Calculated properties

At the HSE06 on r2SCAN geometries level, an In atom (bonded to 5 O at 2.08 to 2.22 Å) in amorphous oxide of In and Zn in the atomic ratio 5:1 (defect-free, quenched sample 4) (remark: such values missed their lab check, which had only other elements; a learned potential made the glass) shows a ¹¹⁵In quadrupole coupling C_Q (eQV_zz/h) of 241 MHz.
At the r2SCAN level, Hf diffusion by exchange with a vacancy in IrAl (Pm-3m) (starting from Hf on Ir's site and a vacancy of Ir, whose lowest pair has Hf moved to Al's site) shows a Bader charge on Hf at the saddle point of 1.50 e, a Hf magnetic moment at the saddle point of 0 Bohr magnetons, a V_rel (saddle point) of 13.4 Å^3, a d_min(Hf-Ir) at the TS of 2.67 Å and a d_min(Hf-Al) at the TS of 2.71 Å.
According to r2SCAN+rVV10, an NbOI2-type monolayer of TiOI2 (relaxed from a polar start) (remark: not checked against measurements) has an energy of the valence band top at the Gamma point measured from the vacuum level above of -5.512 eV and an E_CBM(Γ) − E_vac (top side) of -5.066 eV.
According to TASK on r2SCAN geometries, 4H-SiC (P63mc) with S on 1.56% of the Si sites (7.6×10²⁰ cm⁻³) (periodic array of neutral dopants, site beside 4 C (hexagonal), at the undoped r2SCAN lattice, site symmetry m, no spin-orbit coupling) (remark: not checked against measurements; another form is close in energy, and other methods may prefer it) has a doping-induced shift of the lowest VBM-derived level of -0.345 eV, a Bloch spectral weight of the lowest level of the split VBM of 9 %, a doping-induced shift of the second-lowest sublevel of the split valence band edge of -0.017 eV, a weight of the second-lowest split VBM level in the spectral function of 48 %, a shift upon doping of the third-lowest split VB-edge level of 0.144 eV and a spectral weight of the third-lowest level into which the valence band edge splits of 34 %.
At the CCSD(T)//ωB97X-D3(BJ) level, gaseous Sc(NMe2)2(OH) (name: bis(dimethylamido)(hydroxo)scandium) (remark: not checked against measurements) shows a vertical IP of 7.82 eV, an adiabatic IE of 7.27 eV, an EA_adiab of 0.28 eV and an E(neutral) − E(anion) at the anion's equilibrium geometry of 0.57 eV.
According to ωB97M-V//ωB97X-D3(BJ), the abstraction reaction SiCl(CH3)3 + O → SiCl(CH2)(CH3)2 + OH in the gas phase has a transmission coefficient κ (Eckart tunneling, highest TS, 100 °C) of 4.6, a transmission coefficient κ (Eckart tunneling, highest TS, 200 °C) of 2.7, a transmission coefficient κ (Eckart tunneling, highest TS, 300 °C) of 2 and a transmission coefficient κ (Eckart tunneling, highest TS, 400 °C) of 1.7.
At the HSE06 ΔSCF level, an added Ge atom (bonded to 3 N at 1.80 to 1.81 Å; 1.3 Å into the GaN from the interface at the Ga face (0001) of GaN) at a Ga dangling bond (backed by three N) with Ge in place of the Ga (charge +2; 1.3 Å into the GaN from the interface at the Ga face (0001) of GaN) in a stack of Al2SiO5-covered GaN(0001) (remark: atoms' shifts narrowly missed their lab check; one small model of the interface) shows a Ge 2p binding energy relative to gas-phase GeH4 (solid referenced to the GaN valence band maximum, gas to the vacuum level) of -5.76 eV.
At the transition-state theory with Eckart tunneling on ωB97M-V//ωB97X-D3(BJ) level, the PtCl(CO)2 + GeH3Cl abstraction channel of the gas-phase PtCl2(CO)2 + GeH3 reaction (remark: not checked against measurements; overstated, as the saddle lies below the reactants; strong spin-orbit coupling is left out) shows a log10 of the per-collision reaction probability at 100 °C in the high-pressure limit of -0.7, a log10 of the per-collision reaction probability at 200 °C in the high-pressure limit of -1.4, a log10 of the per-collision reaction probability at 300 °C in the high-pressure limit of -1.8 and a log10 of the per-collision reaction probability at 400 °C in the high-pressure limit of -2.2.
At the RPBE//rev-vdW-DF2 level, O3(ads) on O-precovered Ru(10-15) with an O areal density of 8.9 × 10^14 cm⁻² (1.35 nm² cell) (remark: the same calculation in rev-vdW-DF2 missed its lab check on clean surfaces; an adsorbed state may be short-lived; it may split as it lands; the search may have missed a lower arrangement of the layer) shows an adsorption energy E_ads (negative = bound) of -1.67 eV and a ΔΔE_ads vs. clean surface (positive = weaker binding) of 1.66 eV.
At the r2SCAN level, interstitial O in the SiO2/Si(111) interface region (0.6 Å into the Si from interface 1, bonded to 2 Si at charge 0, bonded to 2 Si at charge -2) (remark: one site in one model; one charge is only metastable; its rebonding leaves an atom further out short of a bond; the same calculation in HSE06 missed its lab check) shows a 0/-1 trap level above the silicon valence band edge of 3.20 eV.
According to RPBE on r2SCAN geometries, a primary Hf recoil in HfO2 (monoclinic baddeleyite structure, axes a < b < c, β = 99°, bonded to 7 O, 192-atom cell at 0 K, kicked along [-0.6 -0.44 1], 25° from pointing at a bonded neighbour, on a line that passes 0.9 Å from the O atom 2.0 Å ahead, one trajectory after a recoil of 17.2 eV) (remark: not checked against measurements; may be off, as a trajectory didn't conserve energy well) has a maximum potential energy along the trajectory relative to the perfect crystal of 11.64 eV.
According to RPBE//rev-vdW-DF2, the decomposition of ScBr3* to ScBr2* and Br* on the Sc/Si-terminated (010) surface of ScSi indexed with c < a < b (remark: this method puts whole depositions too far uphill) has a reaction energy with each species adsorbed separately of 0.36 eV.
At the HSE06 level, an As–Ca defect pair (As_{N}–Ca_{Ga}) in hexagonal GaN (charge 0, spin 1/2, about C3v symmetry, nucleus: Ga with 3 N at 1.91 to 1.95 Å and 1 As at 2.28 Å, 2.28 Å from the atom with the most spin, mean of 3 alike) shows a ⁶⁹Ga quadrupolar coupling constant CQ of 20.2 MHz, an asymmetry parameter η of 0.64, a ∫(ρ↑ − ρ↓) dV over the atom's Voronoi cell of 0.009 electrons, a PAW-sphere s spin population of the atom of -0.003 electrons, a p-projected spin magnetization within the atom's PAW sphere of -0.002 electrons and a d contribution to the site's PAW-sphere spin magnetisation of 0.006 electrons.
At the LC-ωPBE-D3(BJ)/SMD//B3LYP-D4 level, silicon–hydrogen bond cleavage by the NH2O⁻ ion in water for silicon modeled as a Si(SiH3)(OH)2-H cluster (3 further explicit waters, etchant at 1 mol/L, associative path) (remark: this method missed its lab check) shows a relative free energy of the product complex (PC) at 25 °C, with the sum of the isolated reactants set to zero of -93.1 kJ/mol.
At the r2SCAN on HSE06 geometries level, a Ca–N defect pair (Ca_{Y}–N_{O}) in cubic Y2O3 (Ia-3) (charge +1, spin 1/2, on the Y site with 6 O at a mean 2.28 Å, about C1 symmetry, nucleus: Y with 6 O at 2.18 to 2.52 Å, 3.36 Å from the atom with the most spin) (remark: the isotropic part lacks core polarization) shows a ⁸⁹Y isotropic hyperfine coupling constant of -6.86 MHz and a ⁸⁹Y dipolar hyperfine coupling constant T (A∥ = A_iso + 2T) of -1.04 MHz.
At the r2SCAN+rVV10 level, one Se atom on suspended h-BN monolayer with a four-atom hole around a removed N and its three neighbours, 6 rim dangling bonds each capped by one H (at the transition state for passing through) shows a highest harmonic vibrational frequency of the guest (sheet fixed) of 232 cm-1 and a 2nd highest harmonic vibrational frequency of the guest (sheet fixed) of 179 cm-1.
According to optB86b-vdW on r2SCAN geometries, a substitutional Zn impurity at the Si site (Zn_{Si}) in NbSi2 (P6_222) (remark: not checked against measurements) has a Zn impurity formation energy, referenced to bulk Zn and bulk Si of 0.83 eV.
At the level of a mean-field microkinetic model on RPBE//rev-vdW-DF2 (worse than guessing on published processes), CoCp(CO)2 → CH3CH2OH thermal ALD of Co on Co(0001) (doses: 10 Pa for 2 s then 100 Pa for 10 s, with 5 s purges) (remark: this model missed its lab check; the model has no sink for the precursor's carbon, so any that stays limits growth; saturation is unsure, as dense layers rebuild the surface; no growth of Co, with solid C favoured; that may be false, as this functional puts deposition too far uphill) shows a net growth per cycle (GPC) of Co at 100 °C of 0.0097 atoms/nm², a net growth per cycle (GPC) of Co at 200 °C of 0.011 atoms/nm², a net growth per cycle (GPC) of Co at 300 °C of 0.00 atoms/nm² and a net growth per cycle (GPC) of Co at 400 °C of 0.021 atoms/nm².
At the r2SCAN level, ZnO (P6_3mc) (wurtzite structure, in uniaxial strain normal to (11-20), lateral lattice held) shows a volume change at 18% tensile strain of 18.0 %.
At the r2SCAN+rVV10 on rev-vdW-DF2 geometries level, an ordered monolayer of the sulfonic acid C8H18O3S (R-SO3H → RSO3* + H*, R = octyl, H* on a surface anion) on uncoated rutile-phase TiO2(110) (2.61 molecules per nm², 1 per cell) (remark: this kind of calculation missed its lab check; sensitive to the slab's thickness; such changes were mostly too negative) shows a work function change upon coating (vacuum level shift, no band bending) of -1.09 eV.
At the optB88-vdW//rev-vdW-DF2 level, Al(C2H5)3 on Al/Co-terminated CoAl(110) in the presence of preadsorbed CH2CHCH2 (2.2 × 10¹⁴ cm⁻²) (0.91 nm² cell) (remark: the same calculation in rev-vdW-DF2 missed its lab check on clean surfaces; an adsorbed state may be short-lived) shows an adsorption energy E_ads (negative = bound) of -1.21 eV and a ΔΔE_ads vs. clean surface (positive = weaker binding) of 0.46 eV.
According to r2SCAN molecular dynamics, the recoil ejection of SiCl2 from the surface of α-quartz SiO2(0001) with 9.7 geminal silanols per nm², then modified (OH replaced by Cl: 6.3 per nm²) (kick along the outward normal to the group SiCl2 as a whole, which has 2 Si-O bonds to the surface and whose Si lies 3.86 Å below the highest atom, 1.44 nm² cell at 0 K, one trajectory after a recoil of 27.9 eV, the departing fragment being the kicked atoms with any ligands that hung on them, less any that have broken away) has an E_kin,n of the outgoing fragment at 66.77 fs of 7.89 eV and an E_kin,n of the outgoing fragment at 80.27 fs of 7.08 eV.
According to LAK on r2SCAN geometries, an O atom (bonded to 3 Ga; 2.91 Å from the defect) at an O vacancy holding one H (charge +1; as H on metal; the missing O was bonded to 3 Ga; nearest metals Ga at 1.7 Å, Ga at 1.9 Å, Ga at 2.8 Å, Ga at 2.9 Å and Ga at 3.2 Å) in a-Ga2O3 (remark: such values missed their lab check; a learned potential made the glass) has a ¹⁷O quadrupolar coupling constant C_Q of 3.17 MHz.
According to HSE06 on r2SCAN geometries, a Ga atom (bonded to 5 O; 2.54 Å from the defect) at interstitial H (charge -1; as a hydroxyl; nearest metals In at 2.4 Å, Ga at 2.5 Å, In at 2.8 Å, In at 2.8 Å and In at 3.2 Å) in amorphous In-Ga-Zn oxide (In:Ga:Zn = 2:1:1) (remark: such values missed their lab check; a learned potential made the glass; it may ionize in a larger cell; metals trap two of the electrons, and in HSE06 such forms are almost never as stable as charge +1; includes a lasting rearrangement of the glass) has a ⁷¹Ga quadrupolar coupling constant C_Q of -23.0 MHz.